Computed values

Compound	Case	Theory	Remark	Molecular adsorption energy (negative if bound) [eV]
clean Ru(0001)	tetrakis(dimethylamido)titanium adsorbed on a full inhibitor layer of (dimethylamino)trimethylsilane (bound by SiMe3(NMe2) → SiC5H14N* + ½ H2; 1.9 per nm²), less one molecule per cell,, 1.57 nm² surface unit cell	r2SCAN+rVV10	not checked against measurements	-2.00
methylated amorphous SiO2 (a model of SiOCH), with 2.8 Si-CH3 and 1.4 OH per nm², carrying the product of O-H* + Ru(tmm)(CO)3 → O-Ru(CO)3(tmm·H)*	H2 adsorbed, 1.45 nm² surface unit cell	ωB97M-V//r2SCAN+rVV10	not checked against measurements; one patch of a glass that a learned potential made; the precursor's own reaction is doubtful; the slab may have a lower form	-0.08
bare Cu(111)	trichloro(cyclopentadienyl)hafnium adsorbed on a full inhibitor layer of acetylacetone (enol) (bound by Hacac → C5H7O2* + ½ H2; 2.7 per nm²), 1.48 nm² cell	rev-vdW-DF2//r2SCAN+rVV10	not checked against measurements; it binds more strongly between the inhibitors; the inhibitors move aside, over an unknown barrier	-0.56
a-Si3N4 slab terminated by NH2 (4.3 nm⁻²) and NH (4.3 nm⁻²)	(cyclopentadienyl)tris(dimethylamido)hafnium adsorbed on a full inhibitor layer of methanesulfonic acid (bound by MeSO3H + NH2* → CH3SO3* + NH3; 3.4 per nm²), less one molecule per cell,, 1.16 nm² surface unit cell	HSE06-D3(BJ)//r2SCAN+rVV10	not checked against measurements; one patch of a glass that a learned potential made; the slab has a lower form	-1.09
clean W(110)	tetrakis(tert-butoxo)hafnium adsorbed on a full inhibitor layer of butylphosphonic acid (bound by BuPO3H2 → PC4H10O3* + ½ H2; 5.4 per nm²), 1.48 nm² surface unit cell	optB88-vdW//r2SCAN+rVV10	not checked against measurements	-1.21
clean TiN(100)	TiCl4 adsorbed on a full inhibitor layer of butanethiol (bound by BuSH → C4H9S* + ½ H2; 5.6 per nm²), 1.78 nm² surface unit cell	r2SCAN+rVV10	not checked against measurements; the reference layer relaxed to a lower form	-0.38
a-Al2O3 slab with 7.2 surface OH per nm²	bis(tert-butylimido)bis(dimethylamido)molybdenum adsorbed, 2.22 nm² surface unit cell	optB88-vdW//r2SCAN+rVV10	not checked against measurements; includes a surface proton's move; one patch of a glass that a learned potential made; the slab has a lower form	-1.71